First-principles data

R-phase BiFeO3, (0001) plane strained biaxially by -0.75%; MACE-MPA-0 (machine-learned potential); total energy per atom referenced to zero strain: 1.394 meV atom⁻¹; mean in-plane stress (negative in compression): -2.238 GPa
GePd2Pt2Si3 (#6), applied [100]–[010] shear of +4.5%; MACE-MPA-0 (machine-learned potential); total energy per atom referenced to zero strain: 5.917 meV atom⁻¹; shear stress: 2.721 GPa
orthorhombic perovskite FeO3Ti, biaxially strained by +2% in the (100) plane, cell otherwise fixed; SevenNet-l3i5 (machine-learned potential) (remark: not the ground state); total energy per atom referenced to zero strain: 9.244 meV atom⁻¹; mean in-plane stress (negative in compression): 7.024 GPa
c-AsB, (001) plane strained biaxially by -0.8%; GGA-PBEsol; total energy per atom referenced to zero strain: 1.955 meV atom⁻¹; mean in-plane stress (negative in compression): -2.576 GPa
AlPO4 (I-4), -2.25% biaxial strain in the (001) plane, other dimensions held; MACE-MPA-0 (machine-learned potential); total energy per atom referenced to zero strain: 2.383 meV atom⁻¹; mean in-plane stress (negative in compression): -1.033 GPa
Br3CsHg (#221), [111] axis strained uniaxially by -3%; r²SCAN; total energy per atom referenced to zero strain: 2.594 meV atom⁻¹; uniaxial stress (+ tensile, − compressive): -0.772 GPa
Ge2Sb2SeTe4 (#8), (010) plane strained biaxially by -1.5%; GGA-PBEsol; total energy per atom referenced to zero strain: 3.872 meV atom⁻¹; mean in-plane stress (negative in compression): -1.503 GPa
Pb3SeTe4Zn2 (#12), [100] axis strained uniaxially by +0.8%; r²SCAN; total energy per atom referenced to zero strain: 0.072 meV atom⁻¹; uniaxial stress (+ tensile, − compressive): 0.090 GPa
Al2PSb (#115), [100] axis strained uniaxially by -1.2%; rev-vdW-DF2; total energy per atom referenced to zero strain: 1.183 meV atom⁻¹; uniaxial stress (+ tensile, − compressive): -1.245 GPa
Co2S6Ta9 (#189), (0001) plane strained biaxially by -0.75%; SevenNet-0 (machine-learned potential); total energy per atom referenced to zero strain: 0.470 meV atom⁻¹; mean in-plane stress (negative in compression): -0.528 GPa
AlAsBiGa (#24), (001) plane strained biaxially by -2%; MACE-MPA-0 (machine-learned potential); total energy per atom referenced to zero strain: 4.718 meV atom⁻¹; mean in-plane stress (negative in compression): -1.361 GPa
MoS2Se2W (#6), ε = +4.5% along [100], all other strain components zero; SevenNet-l3i5+D3(BJ) (machine-learned potential); total energy per atom referenced to zero strain: 18.47 meV atom⁻¹; uniaxial stress (+ tensile, − compressive): 6.984 GPa
rutile (O2Ti), (100) plane strained biaxially by -1.5%; rigid-ion Morse (force field); total energy per atom referenced to zero strain: 6.266 meV atom⁻¹; mean in-plane stress (negative in compression): -6.497 GPa
Pb2S3Se3Sn4 (#10), (001) plane strained biaxially by +0.8%; GGA-PBE; total energy per atom referenced to zero strain: 0.869 meV atom⁻¹; mean in-plane stress (negative in compression): 0.626 GPa
O5Ta2 (#65), (001) plane strained biaxially by +3%; PET-OMAD-S (machine-learned potential); total energy per atom referenced to zero strain: 40.10 meV atom⁻¹; mean in-plane stress (negative in compression): 14.48 GPa
Br2CoCrS2, 2D sheet, isotropic in-plane strain of +0.5%; PET-OMat-S (machine-learned potential); total energy per atom referenced to zero strain: 0.415 meV atom⁻¹; mean in-plane stress (σxx + σyy)/2 (negative in compression): 0.492 N/m
HgCdSTe (R3m), -1.5% biaxial strain in the (10-10) plane; GGA-PBEsol; total energy per atom referenced to zero strain: 2.819 meV atom⁻¹; mean in-plane stress (negative in compression): -1.003 GPa
Ag5In4Sn (#8), (010) plane strained biaxially by -1%; r²SCAN (remark: doubtful); total energy per atom referenced to zero strain: 0.854 meV atom⁻¹
Ca6MgTl (#166), (0001) plane strained biaxially by +3%; SevenNet-l3i5 (machine-learned potential); total energy per atom referenced to zero strain: 7.602 meV atom⁻¹; mean in-plane stress (negative in compression): 1.131 GPa
Ga3AlN4 (Cm), +3% uniaxial strain along [001], other dimensions held; SevenNet-0 (machine-learned potential); total energy per atom referenced to zero strain: 9.880 meV atom⁻¹; uniaxial stress (+ tensile, − compressive): 9.085 GPa
Ge3W5 (#193), (10-10) plane strained biaxially by -0.5%; SevenNet-0 (machine-learned potential); total energy per atom referenced to zero strain: -0.961 meV atom⁻¹; mean in-plane stress (negative in compression): -0.692 GPa
CoFe2NiPd2 (#38), [010] axis strained uniaxially by -1.5%; PET-OMat-S (machine-learned potential); total energy per atom referenced to zero strain: 0.869 meV atom⁻¹; uniaxial stress (+ tensile, − compressive): -1.448 GPa
MgZnO2 (P-4m2), -2% biaxial strain in the (001) plane; rigid-ion Morse (force field); total energy per atom referenced to zero strain: 2.327 meV atom⁻¹; mean in-plane stress (negative in compression): -1.649 GPa
Se4TiZr, 2D sheet, isotropic in-plane strain of -1.6%; GGA-PBE; total energy per atom referenced to zero strain: 4.856 meV atom⁻¹; mean in-plane stress (σxx + σyy)/2 (negative in compression): -1.312 N/m
AlNTi3 (#221), biaxially strained by +1.5% in the (001) plane, cell otherwise fixed; MACE-MPA-0 (machine-learned potential); total energy per atom referenced to zero strain: 6.532 meV atom⁻¹; mean in-plane stress (negative in compression): 4.753 GPa
C40 Si2W, (10-10) plane strained biaxially by +0.75%; GGA-PBEsol; total energy per atom referenced to zero strain: 2.422 meV atom⁻¹; mean in-plane stress (negative in compression): 3.898 GPa
rock-salt CaSe, ε = +2.4% along [111], all other strain components zero; PET-MAD-S 1.6 (machine-learned potential); total energy per atom referenced to zero strain: 4.207 meV atom⁻¹; uniaxial stress (+ tensile, − compressive): 2.132 GPa
Ba2O6TiZr (#123), [001] axis strained uniaxially by -0.5%; GGA-PBEsol; total energy per atom referenced to zero strain: 0.333 meV atom⁻¹; uniaxial stress (+ tensile, − compressive): -1.441 GPa
C5MoTa4 (#166), (10-10) plane strained biaxially by +1.5%; CHGNet 0.3.0 (machine-learned potential); total energy per atom referenced to zero strain: 3.514 meV atom⁻¹; mean in-plane stress (negative in compression): 3.285 GPa
InGaP2 (P3m1), -0.8% uniaxial strain along [0001]; PET-OMat-S+D3(BJ) (machine-learned potential); total energy per atom referenced to zero strain: 0.588 meV atom⁻¹; uniaxial stress (+ tensile, − compressive): -1.067 GPa
CaSnO2, sheet, -0.8% biaxial strain in its plane; PET-OMat-S+D3(BJ) (machine-learned potential); total energy per atom referenced to zero strain: 0.818 meV atom⁻¹; mean in-plane stress (σxx + σyy)/2 (negative in compression): -0.425 N/m
AgAlSSe (#160), (0001) plane strained biaxially by -3%; GGA-PBEsol; total energy per atom referenced to zero strain: 11.09 meV atom⁻¹; mean in-plane stress (negative in compression): -2.388 GPa